Calculated properties

compound	space group	system	theory	remark	specific surface energy [J/m2]	expt.
(10-11)-oriented hcp Cd surface	P6_3/mmc	11.9 Å film	DFT (LDA)	doubtful: it includes the strain energy of another functional's geometry	0.6	Cd (phase not stated): mean surface energy 0.67 J/m² (573 K)